DFT results

[DFT (PBEsol)] rhombohedral Mn₄GaPb₃ (R3), on the lattice of Mn4GaGe3: magnetization M = 0.8 Bohr magnetons per atom
[PET-OMat-S (machine-learned potential)] trigonal Ti₃MoSi₂ (P3̄m1): Hill shear modulus = 61.45 GPa, Hill Young's modulus E_H = 163.4 GPa, second-order elastic constant C11 = 253.8 GPa, second-order elastic constant C12 = 157.5 GPa, second-order elastic constant C13 = 63.17 GPa, second-order elastic constant C33 = 366.5 GPa
[WC] trigonal Y₂ZrC₃ (P3̄m1), on the lattice of Y2ZrN3: average DOS within approximately ±0.2 eV of the Fermi level = 0.567 states/eV per atom
[DFT (PBEsol)] PbMnWO6 (P312): V/N = 13 A^3/atom
[DFT (PBEsol)] orthorhombic LaCu₂AsP (Cmcm): V/N = 17 A^3/atom
[PET-OMat-S (machine-learned potential)] orthorhombic Ga₂Sn₄BiAs (Aem2): bulk modulus B_0 = 37 GPa
[r2SCAN meta-GGA] monoclinic RbAg₃S₂ (C2/m): ΔE_f = -0.5 eV per atom
[HSE06 hybrid DFT] tetragonal MgMn₂B₂ (I4/mmm) (remark: doubtful: it relaxed to a cell whose proportions differ from the given one's by over 8%): bulk modulus B_0 = 80 GPa
[DFT (PBEsol)] orthorhombic InWN₃ (Pmc2₁), +1% biaxial strain in the (001) plane: threshold energy for strong absorption (10 per micrometer) = 1.849 eV, power reflection coefficient at 589 nm = 43.93 %, index of refraction n for 589 nm light = 4.687, Im(ñ) at 589 nm = 1.046, index of refraction n for 193 nm light = 2.055, Im(ñ) at 193 nm = 1.936
[r2SCAN meta-GGA] Mg4Sc6HfZr (I4/mmm), -2% biaxial strain in the (001) plane: average DOS within approximately ±0.4 eV of the Fermi level = 1.018 states/eV per atom, mean in-plane stress σ_∥ (positive = tensile) = -1.147 GPa
[r2SCAN meta-GGA] Mg2CdZn4O7 (R3m), -1.5% uniaxial strain along [0001]: electron effective mass m* = 0.24 m₀
[DFT (PBEsol)] orthorhombic ScNiAl₂ (Cmcm), +3.6% uniaxial strain along [100]: power reflection coefficient at 589 nm = 55.25 %, index of refraction n for 589 nm light = 3.004, Im(ñ) at 589 nm = 3.289, index of refraction n for 193 nm light = 1.128, Im(ñ) at 193 nm = 2.449
[MACE-MPA-0 (machine-learned potential)] orthorhombic Nb₃Mo₁₃ (Amm2): ΔE_f = -0.1 eV per atom
[PET-OMat-S (machine-learned potential)] HfPdNi2Si4 (Pm): V/N = 14 A^3/atom
[r2SCAN meta-GGA] tetragonal AgScSiSe₄ (I4̄): orientationally averaged effective hole mass (harmonic average) = 1.735 m₀, Hill shear modulus = 11.83 GPa, Hill Young's modulus E_H = 31.55 GPa, second-order elastic constant C11 = 44.46 GPa, second-order elastic constant C12 = 30.56 GPa
[r2SCAN meta-GGA] orthorhombic CoMn (Pnma): ΔE_f = 0.4 eV per atom
[DFT (PBEsol)] SrHfSb2O8 (P-3m1): Im(ñ) at 193 nm = 0.857
[evGW0@r2SCAN] AsS (C2/c), at 1.5 GPa: computed smallest direct gap = 2.158 eV
[optB88-vdW] cubic Hf₃Pt (Pm3̄n) (remark: doubtful: it includes the strain energy of another functional's geometry): ΔE_f = -0.6 eV per atom
[r2SCAN meta-GGA] orthorhombic Rh₂Co₃ (Fmmm): magnetization M = 1.5 Bohr magnetons per atom
[DFT-LDA] tetragonal VSn₄ (I4̄2m) (remark: doubtful): largest local spin magnetic moment μ_spin = 1.254 μ_B
[HSE06 hybrid DFT] orthorhombic ordered Al₀.₈In₀.₂P₀.₄Sb₀.₆ (Imm2), +0.75% uniaxial strain along [001]: computed band gap = 1.4 eV
[PBEsol+DMFT] monoclinic RhCo₂Ni₈ (C2/m), -1.6% biaxial strain in the (010) plane: largest lasting magnetic moment of any d shell in the paramagnetic regime = 1.170 μ_B, maximum equal-time d-shell moment = 1.720 μ_B, mass enhancement factor = 2.347
[N12] In5GaSb5As (P3m1), +0.75% biaxial strain in the (0001) plane: ΔE vs. the undeformed cell = 0.975 meV/atom, mean in-plane stress σ_∥ (positive = tensile) = 0.667 GPa
[RPA@r2SCAN] trigonal HgSbAs (P3m1) (remark: doubtful: it includes the strain energy of another functional's geometry): E − E(R3m) = 17.61 meV/atom
[PET-OMat-S (machine-learned potential)] monoclinic AuAgS₄ (P2/c), +2% biaxial strain in the (001) plane: ΔE vs. the undeformed cell = 2.742 meV/atom, mean in-plane stress σ_∥ (positive = tensile) = 0.976 GPa
[HSE03+SOC] Ba2InBi5 (I4mm), -3.6% uniaxial strain along [110]: computed band gap = 0.0 eV
[WC] tetragonal AgAu₂InSn₂ (P4̄m2): min. optical phonon freq. at Γ (imag. as negative) = 36.85 cm-1
[AM05] tetragonal Rb₂CrCl₂Br₂ (I4/mmm), spins ferromagnetic (remark: doubtful: it includes the strain energy of another functional's geometry): ΔE_f = -1.4 eV per atom
[AM05] tetragonal ordered Cd₀.₅Zn₀.₅Te (P4̄m2), +3% uniaxial strain along [110], other dimensions held: electron effective mass m* = 0.06 m₀
[PET-MAD-S 1.6 (machine-learned potential)] tetragonal Pb₅MgSe₃S₃ (P4/mmm): ΔE_f = -0.8 eV per atom
[GFN1-xTB (tight binding)] moissanite-6H (SiC): bulk modulus B_0 = 204 GPa [experiment: bulk modulus = 230.2 GPa (6H, pressure derivative fixed at 4, XRD)]